{"formula": "Ru(chd) adsorbed on Ru(10-15)", "case": "chd: 1,3-cyclohexadiene", "xc": "rev-vdW-DF2", "remark": "this method missed its lab check", "formation energy referenced to solid Ru and gas-phase CH₄ and H₂ [eV]": 3.90}
{"formula": "single F-for-O substitution in amorphous-phase InGaZnO₄", "case": "for EF at the conduction band minimum and ½F₂ and ½O₂ reservoirs, at the oxygen site formerly bound to indium at 2.05, 2.06 and 2.12 Å", "xc": "HSE06 (relaxed in HSE06)", "remark": "a learned potential made the glass; not checked against measurements; one site in one model; includes a lasting rearrangement of the glass", "formation energy in charge state -1 [eV]": 1.54}
{"formula": "MoH(CO) adsorbed on Mo(110)", "xc": "r²SCAN+rVV10//rev-vdW-DF2", "remark": "the same calculation in rev-vdW-DF2 missed its lab check", "formation energy ΔEf with respect to solid molybdenum and gaseous CH₄, H₂O and H₂ [eV]": 0.89}
{"formula": "CH₂C(O)CHCO adsorbed on the Rh (111) facet", "xc": "optB88-vdW//rev-vdW-DF2", "remark": "the same calculation in rev-vdW-DF2 missed its lab check", "ΔE_form with CH₄, H₂O and H₂ gases as the energy reference [eV]": 4.22}